formula	space group	system	theory	remark	result
methylated amorphous SiO2 (a model of SiOCH), with 2.8 Si-CH3 and 1.4 OH per nm²	-	H2 adsorbed on a full inhibitor layer of butylphosphonic acid (bound by BuPO3H2 + OH* → PC4H10O3* + H2O; 0.7 per nm²), 1.45 nm² cell	transition-state theory on HSE06-D3(BJ)//r2SCAN+rVV10	r2SCAN+rVV10 missed its lab check on layers' densities and losses; one patch of a glass that a learned potential made; the slab may have a lower form	log10 k_des (k_des in s⁻¹) for desorption of the intact molecule at 450 °C 13.1
reaction Ru(acac)3* → Ru(CH3C(O)CHC(CH2)O)(acac)2* + H* on Ru(0001) precovered with 12.6 Si per nm²	-	1.59 nm² cell, acac: acetylacetonate	RPBE//rev-vdW-DF2	the layer has a lower arrangement that the search missed; the barrier may be far too high, as the path may not begin at the reactant's lowest pose; the surface itself rearranges; the layer rearranges into a lower form than its reference; the search may have missed a lower arrangement of the layer; only an estimate, as no saddle converged	ETS − E(gas-phase reactant) 1.94 eV
surface reaction CH3CHCH_ads → CH3CCH_ads + H_ads on CoAl(110), Al/Co termination	-	-	harmonic transition-state theory on rev-vdW-DF2	this method missed its lab check on barriers	log10 of the forward rate constant in s⁻¹ at 200 °C 8.3; log10 of the forward rate constant in s⁻¹ at 300 °C 9.2; log10 of the forward rate constant in s⁻¹ at 400 °C 9.8; log10 of the reverse rate coefficient in s⁻¹ per surface site at 300 °C, for unit coverages of the reacting species 1.2
non-crystalline In–Ga–Zn oxide with [In]:[Ga]:[Zn] = 2:1:3	-	O atom (neighbours Zn at 1.98 Å (which has 3 O), In at 2.09 Å (5 O), In at 2.16 Å (6 O), In at 2.23 Å (4 O); 2.53 Å from the defect) at an O vacancy holding one H (charge 0; as H on metal; the missing O was bonded to 2 In and 2 Zn; nearest metals Zn at 1.9 Å, In at 2.0 Å, Zn at 2.0 Å, In at 2.5 Å and In at 3.5 Å)	LAK on r2SCAN geometries	a learned potential made the glass; it may ionize in a larger cell; this form is never the stable one in HSE06	s-channel spin population in the atom's projector augmented-wave sphere 0.005 electrons; on-site p spin magnetisation within the PAW radius 0.044 electrons
3-atom Co cluster on bare NiSi(010), in the setting Pnma, whose b is the shortest axis	-	lowest-energy isomer located, incl. any surface reaction	r2SCAN+rVV10	this method missed its lab check; may include a change of the surface itself; it reacts with the surface, and a lower structure may well be missing; the thin slab distorts; the surface is metastable, as it has a lower form	energy gain per atom on clustering of isolated adatoms (positive if clustering is favorable) 0.06 eV; cohesive energy per atom of the adsorbed cluster, including its bonding to the surface, vs. free atoms (positive = bound) 5.09 eV
substitutional O on one Si site 4.5 Å below the Si-terminated CoSi2(111) surface	-	oxygen relaxes away from the ideal site	r2SCAN+rVV10 on rescaled rev-vdW-DF2 geometries	the same calculation in rev-vdW-DF2 missed its lab check on pure metals; the thin clean slab is slightly more stable with its upper planes slid; in this small cell a structure with slid planes lies lower; reference state: in this small cell a structure with slid planes lies lower	energy change on moving the impurity to this site from an equivalent site 6.1 Å below the surface -0.02 eV
non-crystalline In–Ga–Zn oxide with [In]:[Ga]:[Zn] = 5:1:6	-	O atom (bonded to 2 In, 1 Ga and 1 Zn at 1.92 to 2.40 Å), sample 4, generated by quenching, no defect introduced	r2SCAN with semicore states	such values missed their lab check; a learned potential made the glass	oxygen-17 quadrupolar coupling C_Q -2.64 MHz
indium(III) nitride	-	indium-site arsenic, atoms exchanged with reservoirs of the pure elements	rev-vdW-DF2 with HSE06 band edges	an unsure finite-size correction; not checked against measurements	defect formation enthalpy with the Fermi energy at midgap -1.08 eV; energetically most favorable charge state, Fermi level halfway between VBM and CBM 2 e
MoS2	P63/mmc	2H polytype	rev-vdW-DF2	-	a-axis lattice constant 3.169 Å; lattice constant c 12.362 Å
shorted capacitor of (0001)-oriented wurtzite-type Al0.67Sc0.33N with (001)-oriented, SrO-terminated SrRuO3 electrodes	-	8 cation planes thick, ordered alloy with zigzag chains of the rarer cation, cubic perovskite SrRuO3 strained to fit the film, abrupt single-domain model, polarity named as it started, at the interface that the polarization points toward	r2SCAN+rVV10	not checked against measurements; the electrode is strained by up to 6.2%; the film didn't stay uniform, so its phase and any polarization are only the starting ones; an electrode reconstructed	N_contacts/A for Al(film)–O(electrode) 4.8 per nm²; shortest contact distance between film Al and electrode O atoms 1.77 Å; mean separation of film Al and electrode O atoms in contact across the interface 1.77 Å; N_contacts/A for Sc(film)–O(electrode) 1.2 per nm²; shortest contact distance between film Sc and electrode O atoms 1.93 Å; mean separation of film Sc and electrode O atoms in contact across the interface 1.93 Å
a free-standing (001) film of 6 cation layers cut from tetragonal (P42/nmc) ZrO2	-	indexed on a 3.6 × 3.6 × 5.2 Å cell, with 2 NH3 taken up on each face per 26 Å² cell	r2SCAN+rVV10	not checked against measurements; it may have no barrier to the lower form; only metastable	surface formation energy (mean of both faces, relative to the crystal and free NH3 at 0 K) 0.46 J m-2; total energy referenced to the bulk monoclinic (P21/c) crystal and isolated NH3 molecules at T = 0 K 184.1 meV per cation; average adsorption energy E_ads per NH3 molecule, referenced to the clean slab (negative if favourable) -0.960 eV; ΔE above the lowest-energy configuration found for the same film 18 meV per cation
(2×1) Si(001) with H termination everywhere else	-	band of the Si-Si stretch of SiH3 bonded to Si (one mode per cell) at the reacting site after the step Si2H6(g) → Si2H5* + H* (at the two atoms of one dimer (bare Si and bare Ge)), in-plane cell area of 2.4 nm²	PBEsol	the product may have lower forms	mean bond distance of the stretching bonds 2.338 Å
gaseous Co(iPr-dad)2	-	10 Pa in 100 Pa of N2, iPr-dad: 1,4-diisopropyl-1,4-diazabutadiene	unimolecular rate theory on PBE0-D3(BJ)	the same calculation in ωB97M-V missed its lab check on main-group rates; faster routes may be missing	log10 of an upper bound on the total one-step unimolecular decomposition rate in s⁻¹ at 100 °C -10.2; log10 of an upper bound on the total one-step unimolecular decomposition rate in s⁻¹ at 200 °C -3.8; log10 of an upper bound on the total one-step unimolecular decomposition rate in s⁻¹ at 300 °C 0.3; log10 of an upper bound on the total one-step unimolecular decomposition rate in s⁻¹ at 400 °C 3.2; T at which k_uni,max = 0.01 s⁻¹ (upper bound, all one-step unimolecular decomposition channels) 240 °C
a-Ta2O5 with a surface OH coverage of 4.7 per nm²	-	reaction O-[C3H9Si]* + MoCl5 → O-MoCl4* + [C3H9Si]Cl at a full inhibitor layer of (dimethylamino)trimethylsilane (bound by SiMe3(NMe2) + H* → SiC3H9* + C2H7N; 3.9 per nm²), A = 1.27 nm² per cell	rev-vdW-DF2//r2SCAN+rVV10	not checked against measurements; one patch of a glass that a learned potential made; other bonds change too; the slab has a lower form	ΔE_rxn (separated reactants → adsorbed products) 1.65 eV; reaction energy from the separated reactants to the separated products -0.80 eV
amorphous InGaZnO4 of low density (4.75 g/cm³)	-	O atom (bonded to 1 In and 2 Ga; 3.45 Å from the defect) at interstitial H (charge -1; as H on metal; nearest metals Ga at 1.7 Å, Zn at 1.8 Å, Ga at 3.1 Å, In at 3.4 Å and In at 3.5 Å)	LAK on r2SCAN geometries	such values missed their lab check; a learned potential made the glass; usually not the lowest form at this charge	oxygen-17 quadrupolar coupling C_Q 4.42 MHz
surface reaction CH2CHC_ads → CHCHC_ads + H_ads on CoSi(100), Co/Si termination	-	-	rev-vdW-DF2	the saddle is mainly another motion than the bond's breaking	C–H distance in the transition state, breaking bond 2.00 Å; magnitude of the TS imaginary frequency with the slab atoms held fixed 251 cm-1; net Bader charge of the adsorbate at the transition state -1.88 e; zero-point energy contribution to the forward activation barrier -0.16 eV
reaction C6H6* → CHCHCHCHCHCH* on Co(0001)	-	-	rev-vdW-DF2	this method missed its lab check	Ea from the adsorbed reactant 0.94 eV; ETS − E(gas-phase reactant) -0.69 eV
Ge in place of one Cu atom in the top plane of the Cu(110) surface	-	-	r2SCAN+rVV10 on rescaled rev-vdW-DF2 geometries	the same calculation in rev-vdW-DF2 missed its lab check on pure metals	E_f(Ge_Cu) with respect to solid Ge and Cu -0.83 eV; energy change on moving the impurity to this site from an equivalent site 3.7 Å below the surface -0.86 eV
the gas-phase ion-pair formation e⁻ + B(NMe2) → B⁺ + NMe2⁻ + e⁻	-	-	r2SCAN-D4//ωB97X-D3(BJ)	not checked against measurements	Eth (thermochemical, 0 K) 13.33 eV
bare (100)-oriented TiN surface	-	ordered monolayer of the alkyne C10H18 (R-C≡CH → RCC* + ½ H2, R = octyl), coverage 3.2 molecules nm⁻², 2 per surface cell	optB88-vdW on rev-vdW-DF2 geometries	this kind of calculation missed its lab check; such changes were mostly too negative; noisy by about 0.05 eV	work function difference (coated minus uncoated) 0.82 eV
gaseous SnF4(NH3)	-	name: amminetetrafluorotin	PBE0-D3(BJ)//ωB97X-D3(BJ)	not checked against measurements	vertical ionization energy 12.87 eV; ionization energy (adiabatic, cation in loosely held pieces) 10.60 eV; EA_vert 0.62 eV; adiabatic electron affinity (AEA) 1.48 eV; VDE (anion) 2.96 eV
free pair of neutral silver and platinum atoms	-	lowest-energy spin-unrestricted solution found	scalar-relativistic r2SCAN	-	spin-squared expectation value ⟨S²⟩ at 1.5 Å 0.76; spin-squared expectation value ⟨S²⟩ at 1.6 Å 0.76; spin-squared expectation value ⟨S²⟩ at 1.8 Å 0.75; spin-squared expectation value ⟨S²⟩ at 2 Å 0.76; spin-squared expectation value ⟨S²⟩ at 2.2 Å 0.76; spin-squared expectation value ⟨S²⟩ at 2.4 Å 0.76
amorphous indium zinc oxide with an atomic In:Zn ratio of 1:1	-	O atom (bonded to 2 In and 2 Zn; 3.16 Å from the defect) at interstitial H (charge -1; as a hydroxyl; nearest metals Zn at 2.5 Å, In at 2.6 Å, In at 2.7 Å, Zn at 2.8 Å and In at 2.8 Å)	LAK on r2SCAN geometries	such values missed their lab check; a learned potential made the glass; it may ionize in a larger cell; metals trap two of the electrons, and in HSE06 such forms are almost never as stable as charge +1; includes a lasting rearrangement of the glass	oxygen-17 quadrupolar coupling C_Q 2.27 MHz
4H-silicon carbide	P63mc, no. 186	silicon-site gold, 4H, Si(h) site, charge state -1, 2 unpaired electrons, free-carrier scattering neglected, defect concentration 1×10²⁰ cm⁻³, directionally averaged	HSE06 (partly with r2SCAN force constants) + T-matrix and Boltzmann transport	the same calculation in r2SCAN missed its lab check on dopants that give free carriers; the defect's scattering is probably a little low; leaves out scattering by the defect's spin or reorientation; from a small supercell, whose images affect the defect strongly; the force constants are rough	phononic thermal conductivity kph at 200 K 127 W/(m·K); phononic thermal conductivity kph at 400 K 87.7 W/(m·K); phononic thermal conductivity kph at 600 K 69.0 W/(m·K)
zinc(II) oxide	-	oxygen self-interstitial, charge +1, spin 1/2, about C1 symmetry, nucleus: Zn with 4 O at 1.91 to 2.07 Å, 2.07 Å from the atom with the most spin, mean of 2 alike	PBEsol on HSE06 geometries	the isotropic part lacks core polarization	⁶⁷Zn isotropic hyperfine interaction A_iso -5.98 MHz; ⁶⁷Zn anisotropic hyperfine constant b (A∥ = a + 2b) 1.83 MHz
hydroxyl-covered β-Ga2O3(010) (terminal OH: 5.8/nm², bridging OH: 5.8/nm²) after an uptake of 2.9 HCl/nm²	-	reaction HCl(g) → HCl(surface, split or whole), surface area of 1.37 nm² per cell	rev-vdW-DF2//r2SCAN+rVV10	not checked against measurements	mean reaction energy between zero coverage and this coverage -1.26 eV; mean energy change of the reaction on going from 1.5 nm⁻² to this coverage -1.12 eV
Br atom loss from gaseous MoBr(CO)4 to form Mo(CO)4	-	-	B2GP-PLYP-D3(BJ)//ωB97X-D3(BJ)	not checked against measurements	bond dissociation energy D_0 2.48 eV
gaseous SF2	-	name: sulfur difluoride	ωB97X-D3(BJ)	-	zero-point energy correction 0.128 eV
aluminum nitride	-	hydrogen interstitial, total magnetic moment 0 μB for q = +1 and 1 μB for q = 0, metastable configuration at q = +1	r2SCAN	one charge is never the lowest (negative U); such energies were too low in their lab check	E_abs for electron photoemission to the conduction band from q = 0 (vertical) 4.90 eV
second transition state in the aqueous cleavage of the Si-O bond of Si(OH)3-OB(OH)2 (a cluster model of borosilicate glass) by acid hydrolysis with H3O⁺	-	3 further explicit waters, etchant at 1 mol/L, associative path; at this point: Si-O breaks and H transfer	ωB97M-V/SMD//B3LYP-D4	-	Wiberg bond index (WBI) for the Si-O bond to the departing group 0.30; central Si atomic charge (IAO) 1.90 e; intrinsic atomic orbital (IAO) charge of the departing oxygen -0.70 e
clean (0001) surface of hexagonal La2O3	-	C atom (in C2H6N; bonded to 3 H and N, and to La of the surface; C-N 1.47 Å, C-surface La 3.06 Å) of the adsorbed product of the step Hf(NMe2)4 → Hf(NMe2)3* + NMe2*, coverage 0.83 × 10¹⁴ cm⁻²	r2SCAN ΔSCF on r2SCAN+rVV10 geometries	not checked against measurements; the product may have lower forms; a little less sure, as it converged slowly	C 1s core-level shift with respect to C bound to 3 H and N in gas-phase Hf(NMe2)4 -1.15 eV; screening contribution ΔE_scr to the C 1s XPS shift from C with 3 H and one N as nearest neighbours in Hf(NMe2)4 vapour -1.28 eV
the gas-phase ion-pair formation e⁻ + ZnH(NHtBu) → Zn(NHtBu)⁺ + H⁻ + e⁻	-	-	ωB97M-V//ωB97X-D3(BJ)	not checked against measurements	Eth (thermochemical, 0 K) 10.16 eV